Simulation summary

HSE06 run on triclinic GePb2Si2C4Sn [P1, #1] finished: hole effective mass m_h* harmonically averaged over directions = 0.199 m_0
PBEsol run on orthorhombic Cd2HgZnS4 [Pmm2, #25] finished: hole effective mass m_h* harmonically averaged over directions = 0.248 m_0, Hill-averaged shear modulus G_H = 20.22 GPa, VRH-averaged elastic modulus E = 54.92 GPa, highest Γ-point phonon frequency of the simulation cell = 306.4 1/cm, ν_H = 0.358, speed of sound (longitudinal, polycrystalline) = 4.074 km s⁻¹
PBEsol+D3(BJ) run on K3Lu3Se2S4 [C2/m] finished: hole effective mass m_h* harmonically averaged over directions = 0.456 m_0
r²SCAN run on monoclinic BaCa4O5 [C2/m, #12] finished: hole effective mass m_h* harmonically averaged over directions = 1.070 m_0
MS0 run on AgHg2LuSe2S2 [Cm] (remark: doubtful: the gap is so narrow that the bands may be inverted) finished: hole effective mass m_h* harmonically averaged over directions = 0.902 m_0
LDA run on KNaSe6At2 [R3] (remark: doubtful) finished: hole effective mass m_h* harmonically averaged over directions = 0.859 m_0
r2SCAN+D3(BJ) run on Al2Se2S [Cm] (remark: doubtful) finished: hole effective mass m_h* harmonically averaged over directions = 1.178 m_0
PBEsol run on monoclinic LiCuIn2Te3Se [Cm, #8] (remark: doubtful: the gap is so narrow that the bands may be inverted) finished: hole effective mass m_h* harmonically averaged over directions = 0.147 m_0
PBEsol run on tetragonal LiBaSH [P4/nmm, #129] finished: hole effective mass m_h* harmonically averaged over directions = 0.659 m_0, Hill-averaged shear modulus G_H = 17.63 GPa, VRH-averaged elastic modulus E = 45.33 GPa, C11 = 71.81 GPa, C12 = 57.26 GPa
r2SCAN-L run on monoclinic MgZnSb2O7 [C2, #5] (remark: doubtful) finished: hole effective mass m_h* harmonically averaged over directions = 5.381 m_0
r2SCAN+D3(BJ) run on Hg3Zn3S4Te2 [Cm] finished: hole effective mass m_h* harmonically averaged over directions = 0.179 m_0
r2SCAN+D3(BJ) run on tetragonal Ta2AsPO10 [P-4m2, #115] finished: hole effective mass m_h* harmonically averaged over directions = 1.918 m_0
r²SCAN run on monoclinic Sr2ThLi2Te5 [C2/m, #12] finished: hole effective mass m_h* harmonically averaged over directions = 0.494 m_0
r2SCAN+D3(BJ)-ATM run on monoclinic Li4TiSnN4 [C2/m, #12] finished: hole effective mass m_h* harmonically averaged over directions = 0.590 m_0, highest Γ-point phonon frequency of the simulation cell = 655.1 1/cm
r²SCAN run on tetragonal Cu2CoI4 [I-42m, #121] finished: hole effective mass m_h* harmonically averaged over directions = 1.232 m_0, highest spin moment of any atom = 2.415 μB
MS-PBEl run on rhombohedral BaSrSe2O8 [R-3, #148] finished: hole effective mass m_h* harmonically averaged over directions = 3.153 m_0
LDA+SOC run on ScSiSe3 [R-3] finished: hole effective mass m_h* harmonically averaged over directions = 0.431 m_0
HLE16 run on cubic Ba2ScAuO6 [Fm-3m, #225] (remark: doubtful) finished: hole effective mass m_h* harmonically averaged over directions = 1.690 m_0
OFR2 run on CsNaLiSb [R3m] finished: hole effective mass m_h* harmonically averaged over directions = 0.549 m_0
MVS run on LiMgTlO3 [Imm2] finished: hole effective mass m_h* harmonically averaged over directions = 1.840 m_0
vdW-DF-C09 run on tetragonal RbKAg2Se2 [P4mm, #99] (remark: doubtful) finished: hole effective mass m_h* harmonically averaged over directions = 0.330 m_0
PBEsol run on orthorhombic Na2HgSiS2Se2 [Fmm2, #42] (remark: doubtful) finished: hole effective mass m_h* harmonically averaged over directions = 0.966 m_0
HISS run on tetragonal K2Li2SeTe [P4mm, #99] (remark: doubtful) finished: hole effective mass m_h* harmonically averaged over directions = 0.761 m_0
r²SCAN run on rhombohedral Mg5Se3Te2 [R3m, #160] finished: hole effective mass m_h* harmonically averaged over directions = 0.570 m_0
PBEsol run on monoclinic AsTeS [C2/m, #12] (remark: doubtful: the gap is so narrow that the bands may be inverted) finished: hole effective mass m_h* harmonically averaged over directions = 0.179 m_0
rVV10 run on monoclinic Al2S2ClBr [Cm, #8] (remark: doubtful) finished: hole effective mass m_h* harmonically averaged over directions = 1.020 m_0
r²SCAN run on monoclinic ZnGa2Se3S [Cm, #8] (remark: doubtful) finished: hole effective mass m_h* harmonically averaged over directions = 0.377 m_0
LDA run on cubic RbKO [F-43m, #216] (remark: doubtful) finished: hole effective mass m_h* harmonically averaged over directions = 2.931 m_0
TASK run on PbZn4Se2Te3 [R3m] finished: hole effective mass m_h* harmonically averaged over directions = 0.363 m_0
r²SCAN run on orthorhombic NaAcPb2Se2S2 [Imm2, #44] finished: hole effective mass m_h* harmonically averaged over directions = 0.170 m_0, highest Γ-point phonon frequency of the simulation cell = 214.3 1/cm, E_mix (ref. NaAcPb2S4 and NaAcPb2Se4, both I4/mmm) = 6.887 meV per atom
TASK run on orthorhombic Cd2HgZnSTe3 [Amm2, #38] finished: hole effective mass m_h* harmonically averaged over directions = 0.234 m_0
v2-sregTM run on rhombohedral Cs3Ag3P2 [R-3m, #166] finished: hole effective mass m_h* harmonically averaged over directions = 1.060 m_0